First-principles data

1. CsRb2PuI8 (space group P2/m): r²SCAN+U net magnetization 0.02 μB/atom